First-principles data

tetragonal Mn<sub>2</sub>Rh<sub>3</sub>Au<sub>3</sub> (P-4m2, no. 115) / PBEsol / total magnetic moment per atom: 0.95 Bohr magnetons per atom
SrSc2SnO6 (R32), at 12 GPa / PET-MAD-S 1.6 (machine-learned potential) / mean atomic volume: 11.9 A^3/atom
rhombohedral ordered AlP<sub>0.25</sub>As<sub>0.75</sub> (R3m, no. 160) / PET-OMat-S+D3(BJ) (machine-learned potential) / mean atomic volume: 22.1 A^3/atom
tetragonal Pb<sub>3</sub>Ti<sub>2</sub>SnO<sub>9</sub> (P4mm, no. 99) / PBEsol / a: 3.942 angstrom / cell length c: 12.44 angstrom / density: 8.419 g/cm^3 / average nearest-neighbor distance ⟨d<sub>NN</sub>⟩: 2.049 angstrom / smallest first-neighbour distance of tin: 1.990 angstrom / longest Sn bond length in the first coordination shell: 2.023 angstrom
Ru2NiSi6 (I4/mmm) / PBEsol / mean atomic volume: 14.2 A^3/atom
hcp La (P6<sub>3</sub>/mmc, no. 194), +1.6% biaxial strain in (0001), no Poisson relaxation / PBEsol (remark: doubtful) / average Fermi velocity: 3.631 10⁵ m/s
rhombohedral ordered Ge<sub>1.5</sub>Si<sub>1.5</sub>N<sub>4</sub> (R3, no. 146), -1.2% biaxial strain parallel to (10-10) / PBE / CBM effective mass: 0.36 m_e
trigonal ZnSiN<sub>2</sub> (P3m1, no. 156), +1.5% biaxial strain in (0001), no Poisson relaxation / PBEsol / average nearest-neighbor distance ⟨d<sub>NN</sub>⟩: 1.794 angstrom / smallest first-neighbour distance of zinc: 1.952 angstrom / longest Zn bond length in the first coordination shell: 2.106 angstrom
RuNiCu (Fmm2), at 5 GPa / PBE / mean density of states in a window of roughly ±0.2 eV centred on E<sub>F</sub>: 1.395 states/eV per atom / average Fermi velocity: 2.660 10⁵ m/s
Sr2SnFeO6 (Fm-3m) / AM05 / total magnetic moment per atom: 0.39 Bohr magnetons per atom
triclinic Al<sub>2</sub>TaNbN<sub>4</sub>O<sub>2</sub> (P1, no. 1), +2% biaxial strain in (001), no Poisson relaxation / SevenNet-l3i5+D3(BJ) (machine-learned potential) / strain energy: 9.942 meV atom⁻¹ / mean in-plane normal stress in the tension-positive convention: 4.819 GPa
MoO<sub>3</sub>, free-standing 2D crystal, both in-plane lattice constants changed by +1.5% / HSE06@PBE / VBM depth below vacuum: 9.68 eV